Calculated properties

Compound & System & Theory & Remark & Mean initial-state O 1s binding-energy shift (relative to the same atoms without the defect) [eV] \\
\hline
reduced-density amorphous InGaZnO4 (ρ = 5.24 g cm⁻³) & 13 O atoms (those within 4 Å of the defect) at an O vacancy holding one H (charge +1; as H on metal; the missing O was bonded to 1 In, 2 Ga and 1 Zn; nearest metals Ga at 2.0 Å, Ga at 2.0 Å, Zn at 2.1 Å, In at 2.4 Å and Zn at 3.7 Å) & r2SCAN & not checked against measurements; a learned potential made the glass; the structure isn't a minimum in HSE06; without the cell's charged background, about 0.2 eV higher per unit of positive charge & 0.20 \\